DFT results

Si-terminated NbSi2(10-12) with one Nb atom 3.3 Å below the surface replaced by Ta / rev-vdW-DF2 / shortest Ta–Nb distance: 3.21 Å